First-principles data

r2SCAN+rVV10 predicts that the reaction Mo(CO)6 → Mo(CO)5* + CO* on unpassivated (010)-oriented NiSi (Pnma axes, with b the smallest lattice constant) (1.13 nm² surface unit cell) (remark: the slab has a lower form) has a Mo–C separation at the saddle point for the bond that breaks of 2.10 angstrom and a lower bound on the imaginary frequency of the transition state of 50 1/cm. r2SCAN+rVV10 predicts that the reaction Mo(PhEt)2 → MoC8H10* + C8H10* (Mo(PhEt)2 = bis(ethylbenzene)molybdenum) on bare Cu(111) (1.48 nm² cell) (remark: the saddle may be that of another motion) has a Mo–C separation at the saddle point for the bond that breaks of 3.05 angstrom and a lower bound on the imaginary frequency of the transition state of 94 1/cm.